Computed values

- cubic diamond (carbon), substitutional Ru atom, charge -1, spin 1/2, about C3v symmetry, nucleus: C with 4 C at 1.52 to 1.55 Å, 4.03 Å from the atom with the most spin, mean of 3 alike: DD-PBE0 on HSE06 geometries isotropic ¹³C hyperfine coupling a 18.3 MHz, axial ¹³C hyperfine coupling b (A∥ = a + 2b) 1.16 MHz, net spin on the atom (in its Voronoi cell) 0.010 electrons
- 4H-carborundum (#186), P on the Si site neighboring P on the C site, 4H polytype, charge +1, spin 1/2, on the hexagonal site of C and the quasi-cubic site of Si, about Cs symmetry, nucleus: C with 1 P at 1.79 Å and 3 Si at 1.90 to 1.93 Å, 1.79 Å from the atom with the most spin, mean of 2 alike: HSE06 hybrid DFT (remark: this charge is never the stable one) isotropic ¹³C hyperfine coupling a 27.1 MHz, axial ¹³C hyperfine coupling b (A∥ = a + 2b) 2.01 MHz, net spin on the atom (in its Voronoi cell) 0.031 electrons, net s spin on the atom (in its PAW sphere) 0.004 electrons, net p spin on the atom (in its PAW sphere) 0.004 electrons